According to r2SCAN+SOC, Ca2Au2MgZn3Ga2 (C2) has a volume of 19.7 Å³ per atom.
According to MACE-MPA-0 (machine-learned potential), the point defect Se(Sb) in CsSnSb (P3m1) (site fraction 1/9) has a substitution energy of -0.72 eV.
At the optB86b-vdW level, Ag substituting for Bi (site 2 of 3) in nevskite (BiSe) (P-3m1) (1 in 18) (remark: doubtful: it includes the strain energy of another functional's geometry) shows a substitution energy of 0.85 eV.
According to PBEsol, Se substituting for S in MgCd5STe5 (P3m1) (1 in 4) has a calculated widest gap near the Fermi level of 0.731 eV and a calculated gap between filled and empty levels of 0.731 eV.
According to PET-MAD-S 1.6 (machine-learned potential), the point defect In(Ir) in RuIrNi₂Al₄ (R-3m) (site fraction 1/4) has a substitution energy of 3.64 eV.
At the PET-OMat-S (machine-learned potential) level, the point defect Sb(Pb) (site 1 of 4) in Pb₄S₃Te (Pm) (site fraction 1/16) (remark: doubtful: it includes the strain energy of another functional's geometry) shows a substitution energy of 0.95 eV.
According to PBEsol+DMFT, a neutral Ge vacancy (next to 2 Ge, 3 Si and 5 W) in W4MoGe5Si5 (Cm) (30-atom cell) has a largest lasting moment of a d shell in the paramagnet of 0.116 μB and a largest instantaneous moment of a d shell of 1.714 μB.
According to HSE06, the point defect Cd(Zn) (site 2 of 2) in HgZn₃Se₄ (Pmn2₁) (8.33% Cd substitution) has a lattice constant a of 8.255 Å, a lattice constant b of 7.139 Å, a lattice constant c of 6.770 Å, a mean distance from the doped site to its 4 nearest neighbours of 2.636 Å and a change in volume per atom of 1.411 %.
At the PBEsol level, a neutral Sn vacancy (site 1 of 3) in Sn5TeSe5 (P-1) (33-atom cell) shows a density of states within about 0.4 eV of the Fermi level of 0.458 states/eV per atom.
According to vdW-DF2, a neutral Cu interstitial in CdHgS2 (I-42d) (32-atom cell) has a calculated widest gap near the Fermi level of 0.326 eV and a calculated gap between filled and empty levels of 0.000 eV.
At the HSE06 level, MgNbRuIr (F-43m) shows a calculated gap between filled and empty levels of 0.069 eV.
According to r2SCAN, the point defect Au(Cu)⁰ in AuCuIn₄ (P4/mmm) (24 atoms/cell) has a density of states within about 0.4 eV of the Fermi level of 0.292 states/eV per atom.